Simulation summary

CsInBr4 (P4/n) was studied in r²SCAN+rVV10, where its volume equals 35.6 Å3/atom.
CuAlSnS4 (I-4) was studied in r²SCAN, where its volume equals 21.9 Å3/atom.
Within the RPA on the volume (on PBEsol's orbitals), Cs2SnBr2Cl4 (I4/mmm) is found to have a RPA atomic volume of 32.06 Å3/atom.
Within r²SCAN+U+rVV10, CdI2-type vanadium diiodide (#164) is found to have a magnetization M of 0.00 Bohr magnetons per atom.
SbI3Cl6 (#12) was studied in HSEsol, where its volume equals 41.2 Å3/atom.
Within r²SCAN, Sr2Ir3Be (#194) (remark: the magnetic order is undecided) is found to have a max. atomic moment of 0.17 Bohr magnetons, a μ_0M_s of 0.05 T, a magnitude of the spin polarization at the Fermi level of 41 % and an energy change from FM to the most stable non-FM ordering of 0.0 meV per magnetic atom.
Within r²SCAN+U, FeTaV2O8 (#71) is found to have an E_form of -2.50 eV per atom.
Tl2ZnBr4 (#11) was studied in r²SCAN+rVV10, where its magnetization M equals 0.00 Bohr magnetons per atom.
Ti3NiBe3Al2 (P-62m) was studied in r²SCAN, where its magnetization M equals 0.00 Bohr magnetons per atom.
Within r²SCAN, Cs3Ca2Cl7 (I4/mmm) is found to have a ρ of 2.96 g/cm³, a formation energy ΔEcp relative to the most competing phases of -1 meV per atom and an atomisation energy per atom of 3.83 eV per atom.
Mn2Co4SnSb (P4/mmm) was studied in PBE, where its E_form equals -0.08 eV per atom.
Y2CoAlO6 (#11) was studied in PBE, where its bulk modulus K equals 193 GPa.
Cd3Hf2O7 (#36) was studied in an optimally tuned hybrid (PBE-based, with a spin-orbit correction), where its calculated direct–fundamental bandgap difference (optimally tuned hybrid functional) equals 0.00 eV.
SiHBr3·H2O (#1) was studied in rev-vdW-DF2, where its volume equals 18.7 Å3/atom.
Sr2CoO2Cl2 (I4/mmm) was studied in PBE, where its volume equals 18.2 Å3/atom.
TiWC2 (#194) (compare: mixture) was studied in RPBE against the same mixture, where its RPBE energy relative to the mixture of competing phases equals -7 meV per atom.